DFT results

Compound & Symmetry & Case & Theory & Remark & Result \\
\hline
MoTi$_2$HfN$_4$(11-20) surface & P-3m1, no. 164 & thickness t = 4.4 Å & r2SCAN & - & E$_{vac}$ − E$_F$ 3.47 eV \\
HfTi4S10 & P-3m1 & neutral S vacancy (site 5 of 5), 45-atom cell, from the pure elements & HSE06+D3(BJ) & doubtful: it includes the strain energy of another functional's geometry & formation enthalpy 4.39 eV \\
Pb8Cd2Te3SSe6 & Pm & - & GAM & doubtful: it includes the strain energy of another functional's geometry & ΔE$_f$ -0.28 eV/atom \\
Ta2RuSi2 & C2/m & W substituting for Ta (10-fold site), 1 in 12 & HSE06 & - & density of states within about 0.4 eV of the Fermi energy 0.307 states/eV per atom \\
Pt$_2$Nb & Immm, no. 71 & Pb substitutional on Pt, 1 out of 18 & PET-OMat-S (machine-learned potential) & - & substitutional energy 2.21 eV \\
Ru2Rh3Pt2 & C2/m & - & r2SCAN & - & Debye temperature from elastic wave velocities 451.7 K \\
Al$_5$Ag$_2$Ni & R3m, no. 160 & - & HSE06 & doubtful: it includes the strain energy of another functional's geometry & ΔE$_f$ -0.03 eV/atom \\
In9Sn2Bi & P4/mmm & neutral C interstitial, 24-atom cell, from the pure elements & HSE06 & doubtful: it includes the strain energy of another functional's geometry & formation enthalpy 3.31 eV \\